{"formula": "AlGa3As4", "sg": "P3m1", "xc": "DFT-LDA", "volume [Å³/atom]": 22.3}
{"formula": "diamond (C)", "case": "+2% biaxial strain in (001), no Poisson relaxation", "xc": "DFT-LDA", "lowest optical phonon at the zone centre (negative if imaginary) [cm⁻¹]": 1279}